| formula | symmetry | system | functional | result |
|---|---|---|---|---|
| Ni2O(SO4)2·9H2O | P1 | - | HSE06+D3 | theoretical band gap 3.05 eV |
| MoCoSrN3 | P21/c | - | r2SCAN meta-GGA | formation energy -0.61 eV per atom |
| AuTi2Mg | I4/mmm | - | r2SCAN meta-GGA | formation energy -0.29 eV per atom |
| La2TiAu4O2 | Pnma | - | r2SCAN+rVV10 | density 10.89 g/cm³; energy above competing phases 53 meV/atom; cohesive energy 5.56 eV/atom; states at Fermi level 0.49 per eV per atom |
| Sc9O3N7 | Cm | - | HSE06 hybrid DFT | theoretical band gap 1.76 eV |
| NbP2Se7 | C2/m | - | r2SCAN+rVV10 | volume 27.8 Å³ per atom |
| HfCa2OS3 | Pnnm | nonmagnetic calculation | r2SCAN meta-GGA | formation energy -2.40 eV per atom |
| Bi4O5S | Ccc2 | - | r2SCAN meta-GGA | volume 18.0 Å³ per atom |
| CdIn4C4H10F12 | R3m | - | r2SCAN meta-GGA | shear modulus 21 GPa; Young's modulus 57 GPa |
| Hf2GaO4 | R-3m | - | r2SCAN meta-GGA | magnetic moment 0.00 μB per atom |
| Cu3HgMnSbO6 | C2 | - | r2SCANh | magnetic moment 0.00 μB per atom |
| Al2Fe2Si3 | P42/n | - | r2SCAN meta-GGA | magnetic moment 0.00 μB per atom |